Calculated properties

Formula	Space group	Case	Theory	Calculated bandgap energy [eV]
HfScGa$_{4}$ intermetallic	Pmma	2:2 superlattice	PBEsol	0.0